Simulation summary

| crystal | space group | case | method | hydrogen–hafnium bond distance in the defect center [angstrom] | total magnetic moment (spin contribution) [Bohr magnetons] |
|---|---|---|---|---|---|
| rhombohedral LaAlO3 | R-3c | Hf on Al's site next to interstitial H, charge 0, C1 symmetry | r²SCAN | 1.889 | 0 |